KSrYCl6 (space group P-31c)
functional: r2SCAN+rVV10
VB1–VB2 splitting: 0.00 eV

AgCrZrSe4 (space group Imma)
functional: r2SCAN
EFG V$_{zz}$ (Ag): -3.68 ×10²¹ V/m²
quadrupole asymmetry parameter for silver: 0.76
EFG V$_{zz}$ (Cr): -1.00 ×10²¹ V/m²
quadrupole asymmetry parameter for chromium: 0.55
Cr quadrupolar coupling constant C$_Q$ (absolute value): 3.63 MHz
Cr NQR frequency ν$_{NQR}$ (highest line): 1.90 MHz

In$_2$Au$_8$Cu (space group C2/m)
functional: r2SCAN
DOS at the Fermi level (SOC included): 0.27 per eV per atom

SnGa$_2$Pd (space group P2$_1$/m)
functional: r2SCAN
real part ε$_1$ of the complex permittivity for 633 nm light: -19
optical dielectric constant (imaginary part, 633 nm): 32